{"compound": "In (101)/AgInSe₂ (110) Schottky contact", "method": "r²SCAN+rVV10 with HSE06 band edges", "remark": "this method failed a lab check: a barrier's change between two metals on one substrate", "n-type SBH [eV]": -0.0665, "p-type SBH [eV]": 0.949}
{"compound": "Ti (0001)/bixbyite-type Sc₂O₃ (110)", "method": "r²SCAN+rVV10 with HSE06 band edges", "n-type SBH [eV]": 1.10}
{"compound": "Cr₂AlC (0001)/TeO₂ (110) Schottky contact, fit 2", "method": "r²SCAN+rVV10 with HSE06 band edges", "remark": "this method failed a lab check: a barrier's change between two metals on one substrate", "n-type SBH [eV]": 1.90, "p-type SBH [eV]": 2.22}
{"compound": "ErAs (100)/AgI (100) Schottky contact", "method": "r²SCAN+rVV10 with HSE06 band edges", "remark": "this method failed a lab check: a barrier's change between two metals on one substrate; 4f levels left out", "n-type SBH [eV]": 0.728, "p-type SBH [eV]": 1.55}